First-principles data

elementary step CH3CH2C(O)CHCHCHC* + O* → CH3CH2C(O)CHCCHC* + OH* on Ru(0001) by RPBE//rev-vdW-DF2 -> activation barrier from the separately adsorbed reactants 1.68 eV
hydroxylated m-ZrO2(-111) surface (4.5 bridging OH/nm²), full inhibitor layer of pyridine (bound by pyridine → pyridine*), 3.8 molecules per nm² in a 1.33 nm² surface cell by rev-vdW-DF2//r2SCAN+rVV10 (remark: r2SCAN+rVV10 missed its lab check on layers' densities and losses; this layer may not form) -> mean reaction energy per molecule -1.05 eV, reaction energy of putting back the most weakly held molecule -0.89 eV
diamond cubic Si (Fd-3m), Sb on Si's site next to a vacancy of Si, charge 0, spin 1/2, about Cs symmetry, nucleus: Sb with 3 Si at 2.57 to 2.59 Å, part of the defect, 3.58 Å from the atom with the most spin by PBEsol on HSE06 geometries (remark: the ground state is unsure) -> quadrupole coupling eQVzz/h of ¹²¹Sb 152 MHz, net spin on the atom (in its Voronoi cell) 0.022 electrons
a shorted capacitor of polar (Pca21) Hf0.5Zr0.5O2 (111) between Ru(0001) electrodes, 6 cation planes thick, ordered alloy, hcp Ru strained to fit the film, abrupt single-domain model, polarization counted from cubic fluorite, with 1/2 O added and 1/2 H added for each outermost cation at its top interface by PBEsol on r2SCAN+rVV10 geometries (remark: not checked against measurements) -> difference between the polarities in the two interfaces' mean electron barrier (polarized up minus down) 0.09 eV, energy difference between the polarities (polarized up minus down) -0.45 J/m²